Simulation summary

formula & space group & case & method & remark & result \\
\hline
orthorhombic MoW2TiSi8 & Cmmm & - & GGA-PBEsol & - & density of states N(E) averaged over approximately EF ± 0.4 eV 0.260 states/eV per atom \\
hexagonal MoP (molybdenum phosphide) & P63/mmc & - & vdW-DF & - & density of states N(E) averaged over approximately EF ± 0.4 eV 0.445 states/eV per atom \\
monoclinic Al2B3N3P2 & Cm & - & r²SCAN & - & harmonic average of the effective mass of holes over crystal directions 0.433 m₀ \\
monoclinic SnZrS4 & C2/m & - & SCAN & - & calculated E_gap 0.16 eV \\
trigonal Hf2VS3Se3 & P3m1 & - & vdW-DF-cx & - & maximum local spin moment 1.302 Bohr magnetons \\
trigonal LiSi2 & P-3m1 & - & GGA-PBE & - & basal-plane resistivity scaling figure of merit (ρ0λ) 15.21 10⁻¹⁶ Ω m²; c-axis resistivity–mean free path product 15.41 10⁻¹⁶ Ω m² \\
orthorhombic AlGa3P2Sb2 & Amm2 & - & r²SCAN & without LO-TO splitting & top zone-centre optical mode 388 1/cm \\
In3Al3PAs5 & P3m1 & +3% biaxial strain in the (0001) plane, other dimensions held & LDA & - & avg. NN distance rNN 2.511 angstrom; min. In–1NN distance 2.611 angstrom; largest In–ligand distance in the first coordination shell 2.647 angstrom \\
tetragonal CdPt2YP & P4/nmm & - & GGA-PBEsol & - & lattice constant a 4.365 angstrom; lattice parameter c 9.950 angstrom; volumetric mass density 10.91 g cm⁻³; avg. NN distance rNN 2.630 angstrom \\
monoclinic TiZrHf2Si4 & Pm & -0.8% biaxial strain parallel to (010) & PET-OMAD-S (machine-learned potential) & - & ΔE vs. the undeformed cell 1.771 meV/atom; direction-averaged in-plane stress σip (positive for tension) -2.205 GPa \\
orthorhombic Ni2Co3Mn3N2 & Pmmm & - & PET-OMat-S (machine-learned potential) & - & cell volume per atom 10.7 Å³/atom \\
hexagonal NbTaN2 & P-6m2 & +2.4% biaxial strain parallel to (10-10) & PET-OMat-S (machine-learned potential) & - & cell volume per atom 11.2 Å³/atom \\